First-principles data

Task: estimate the optB88-vdW on rev-vdW-DF2 geometries result for an ordered monolayer of the alkyne C6H10 (R-C≡CH → RCC* + ½ H2, R = butyl) on clean cobalt (0001) surface (remark: not checked against measurements; a small difference, which magnifies errors).
Answer: energy change per molecule added on taking the packing density from 3.81 to 4.76 per nm² (negative if energy is released) -2.4 eV and energy change per molecule added on taking the packing density from 4.76 to 5.44 per nm² (negative if energy is released) -1.2 eV